Calculated properties

[DFT (PBEsol)] SnGe₃Si₃ [R3m]: shear modulus (Hill average) = 43.53 GPa, Young's modulus (Hill average) = 108.2 GPa, elastic constant C11 = 129.9 GPa, elastic constant C12 = 40.53 GPa, elastic constant C13 = 35.33 GPa
[DFT-LDA] Zr₃PbO₈ [I4̄2m], neutral oxygen vacancy (3-fold site), 24-atom supercell, elemental reference states (remark: doubtful: it includes the strain energy of another functional's geometry): formation energy = 2.60 eV
[vdW-DF-cx] Co₃AuSn₂, (101̄0) slab, film thickness ~11 Å, plane indexed on the ordered lattice, Bi replacing the outermost Sn atoms: density of states within about 0.2 eV of the Fermi level = 1.068 states/eV per atom, spin polarisation near the Fermi level = -38.36 %, largest spin moment on one atom = 1.264 μB
[r2SCAN+rVV10] Mn2SnF6 [P-31m]: largest spin moment on one atom = 4.435 μB
[HSE06 hybrid DFT] NbAu₂ [I4/mmm], (001) face, 6.0 Å thick (remark: doubtful): density of states within about 0.2 eV of the Fermi level = 1.089 states/eV per atom
[r2SCAN+rVV10] Si₈CGe₇ [Pmm2], substitutional antimony impurity at the silicon site (site 4 of 6), 1 of 16 replaced: substitution energy = 0.90 eV
[r2SCAN meta-GGA] ordered Sb₂Se₁.₅Te₁.₅ [Immm]: volume = 29.4 Å³ per atom
[HISS] Mg₄In₂N [I4₁/amd], (110) face, 7.7 Å thick (remark: doubtful): density of states within about 0.2 eV of the Fermi level = 0.339 states/eV per atom